HSE06 run on Ag2Se (P63/m) finished: calculated band gap Eg = 2.51 eV [experiment: Ag2Se (β): band gap 0.07 eV]
r²SCAN run on RbMgAs (P213) finished: calculated band gap Eg = 1.14 eV
HSE06 run on Cs2Li3GaO4 (Ibam) finished: calculated band gap Eg = 5.51 eV
HSE06 run on Ca2PbMoO6 (Cmcm) finished: calculated band gap Eg = 2.88 eV
r2SCAN+U run on CoGeO3 (Fdd2) finished: calculated band gap Eg = 1.22 eV
r²SCAN run on Yb5Pt2 (C2/c) finished: calculated band gap Eg = 0.00 eV
HSE06 run on MgSbS2Br (C2/m) finished: calculated band gap Eg = 2.64 eV
r²SCAN run on CsCuF3 (Cmcm) finished: calculated band gap Eg = 0.85 eV
DD-RSH-CAM run on pure-silica chabazite (SiO2) (R-3m) finished: calculated band gap Eg = 12.06 eV [experiment: SiO2 (phase not stated): band gap 9.0 eV (indirect)]
r²SCAN run on KTl2ScF6 (R-3) finished: calculated band gap Eg = 5.10 eV
HSE06 run on Ca2HfZrO6 (P21/c) finished: calculated band gap Eg = 5.78 eV
HSE06 run on Mg2SnSe4 (I-4) finished: calculated band gap Eg = 2.34 eV
r²SCAN run on UWCN (Pnma), without spin polarization finished: calculated band gap Eg = 0.00 eV
r²SCAN run on Co3PtN (P63/mmc) finished: calculated band gap Eg = 0.00 eV
r2SCAN+rVV10 run on tetragonal AgInSe2 finished: calculated band gap Eg = 0.35 eV [experiment: band gap 1.24 eV (chalcopyrite, 300 K)]
GW (G₀W₀@r2SCAN) run on cubic K2GeF6, start: r²SCAN finished: calculated band gap Eg = 11.72 eV
HSE06 run on SrSiF6 (Fm-3m) finished: calculated band gap Eg = 9.32 eV
DD-r2SCANH with spin-orbit coupling run on Ca2Hf7O16 (R-3) finished: calculated band gap Eg = 6.96 eV
HSE06 run on LuIrS (F-43m) finished: calculated band gap Eg = 0.00 eV
DD-RSH-CAM with spin-orbit coupling run on K3BiBr6 (R3) finished: calculated band gap Eg = 4.88 eV
HSE06 run on scotlandite (PbSO3) finished: calculated band gap Eg = 4.52 eV
HSE06 run on LiBe2GaSe4 (I-4) finished: calculated band gap Eg = 3.08 eV
r²SCAN run on Th2Ti2Sb2O3 (I4/mmm) finished: calculated band gap Eg = 0.00 eV
r2SCAN+rVV10 run on Rb5Pd2Cl9 (C2/m) finished: calculated band gap Eg = 1.04 eV